DFT results

## am-InGaZnO$_4$, O atom (bonded to 1 Ga and 3 Zn; 2.44 Å from the defect) at an O vacancy holding one H (charge -1; as H on metal; the missing O was bonded to 3 In and 1 Zn; nearest metals Zn at 1.5 Å, Zn at 1.7 Å, Zn at 1.8 Å, Zn at 2.4 Å and Zn at 3.2 Å)
DFT (r2SCAN) results
remark: not checked against measurements; a learned potential made the glass; metals trap two of the electrons, and in HSE06 such forms are almost never as stable as charge +1; includes a lasting rearrangement of the glass; without the cell's charged background, about 0.2 eV higher per unit of positive charge; with the core hole its sign may differ
O 1s BE shift (initial state only) vs. mean O BE of the defect-free film: 0.87 eV
initial-state O 1s core-level binding energy shift relative to the same atom in the defect-free structure: 0.40 eV

## aluminum-doped Hf$_{0.5}$Zr$_{0.5}$O$_2$ in the polar Pca2_1 phase, Al on 6.25% of cation sites with compensating V_O on 1.56% of O sites, unstressed, one Hf$_{15}$Zr$_{15}$Al$_2$O$_{63}$ SQS, uniform polarization inversion, polar → tetragonal → reversed polar
DFT (LDA) results
remark: the same calculation in r2SCAN+rVV10 missed its lab check; the tetragonal structure is distorted; real films switch at far lower fields
intrinsic E$_c$ from the steepest slope of the path (forward): 8.7 MV/cm
homogeneous-switching coercive field from the path's steepest slope, backward: 5.7 MV/cm

## SiMe3(OH) adsorbed on bare cubic TaN(100), distorted, coverage 0.65 per nm², intact
rev-vdW-DF2 results
remark: the same calculation in r2SCAN+rVV10 missed its lab check; the thin slab distorts; the surface is metastable, as it has a lower form; at best metastable, as a reacted form is lower in r2SCAN+rVV10
electronic adsorption energy ΔE$_{ads}$, exothermic negative: -1.22 eV

## alpha-aluminum oxide, F$_{O}$ center, q = +1, defect density 1×10²⁰ cm⁻³, without phonon-carrier scattering
r2SCAN + T-matrix and Boltzmann transport results
remark: this method missed its lab check on dopants that give free carriers
average phonon-defect scattering rate at 2 THz due to the mass difference only: 0.00084 ns⁻¹
average phonon-defect scattering rate at 3 THz due to the mass difference only: 0.0043 ns⁻¹
average phonon-defect scattering rate at 4 THz due to the mass difference only: 0.014 ns⁻¹
average phonon-defect scattering rate at 6 THz due to the mass difference only: 0.080 ns⁻¹
average phonon-defect scattering rate at 8 THz due to the mass difference only: 0.22 ns⁻¹
average phonon-defect scattering rate at 12 THz due to the mass difference only: 5.8 ns⁻¹